Computed values

## HgMnBr5 (P-1)
r2SCAN+U+rVV10 results
effective mass of electrons: 2.30 m_e

## Sr2MnIrO6 (I4/m, no. 87)
r2SCAN+U results
computed band gap Eg: 0.00 eV

## AcWN3 (R3c, no. 161)
r2SCAN results
me* (DOS): 2.5 m_e
effective DOS Nc (T = 300 K): 9.9e+19 cm⁻³
energy offset of the second conduction band from the first: 0.16 eV
hole effective mass: 1.1 m_e
mdh*: 2.2 m_e
valence band effective density of states Nv at 300 K: 8.4e+19 cm⁻³

## K3AgCu2Br8 (P-3m1, no. 164)
r2SCAN+rVV10 results
E_form: -1.03 eV atom⁻¹

## TiVMoAl (F-43m, no. 216)
r2SCAN results
spectral position of the reflectivity minimum: 560 nm
R_min at the reflectivity dip: 51 %

## Sr3Pt2Bi3 (Cmcm, no. 63)
r2SCAN+rVV10 results
Im ε_inter at ħω = 3 eV: 12
Im ε_inter at ħω = 5 eV: 7.7

## YPt4Ag (F-43m)
r2SCAN results
Im ε_inter at ħω = 3 eV: 12
Im ε_inter at ħω = 5 eV: 7.8

## La3Pd7Ga4 (C2/m, no. 12)
r2SCAN results
Im ε_inter at ħω = 0.5 eV: 69
Im ε_inter at ħω = 0.75 eV: 50
Im ε_inter at ħω = 1 eV: 38
Im ε_inter at ħω = 1.25 eV: 27
Im ε_inter at ħω = 1.5 eV: 22
Im ε_inter at ħω = 2 eV: 16

## Na3Al(HPO4)(PO4)(OH) (C2/m)
r2SCAN results
mean atoms-in-molecules (AIM) basin volume for Na: 8.4 Å^3
mean atoms-in-molecules (AIM) basin volume for Al: 3.2 Å^3
mean atoms-in-molecules (AIM) basin volume for H: 2.1 Å^3
mean atoms-in-molecules (AIM) basin volume for P: 2.8 Å^3
mean atoms-in-molecules (AIM) basin volume for O: 16.3 Å^3

## Ca2GeSi (P21/m)
r2SCAN results
elastic constant C11: 98.2 GPa
elastic constant C12: 28.3 GPa
elastic constant C13: 29.6 GPa
elastic constant C22: 117 GPa
elastic constant C23: 28.3 GPa
elastic constant C33: 102 GPa

## Ag2Au (I4/mmm, no. 139)
r2SCAN results
V/N: 17.3 A^3/atom

## HfTi2NiPd3As4 (Pm)
r2SCAN results
shear modulus of elasticity: 58.4 GPa
Young's modulus: 154 GPa
Poisson's coefficient ν: 0.32
theoretical density: 8.72 g/cm^3
bulk modulus (K): 139 GPa
universal anisotropy: 0.22

## LiLa3SnS7 (P6_3, no. 173)
r2SCAN shifted to the HSE06 gap results
E_onset (direct absorption, α = 1/μm): 3.46 eV
computed absorption threshold measured from the band-gap energy: 0.37 eV
E_onset (direct absorption, α = 10/μm): 3.60 eV
direct absorption coefficient at 589 nm: 0.00 per μm
ideal solar cell efficiency η (thickness L = 0.5 μm, direct absorption): 1.3 %

## Sc6AuBi2 (P-62m, no. 189)
r2SCAN results
resistivity × MFP, worst axis: 64.3 ×10⁻¹⁶ Ω m²
charge-current spin polarization Pj: 53 %

## Cs2ReBr5Cl (I4mm, no. 107)
HSE06 results
computed band gap Eg: 2.80 eV

## CaCu4Al2 (I4/mmm, no. 139)
r2SCAN results
E_form: -0.25 eV atom⁻¹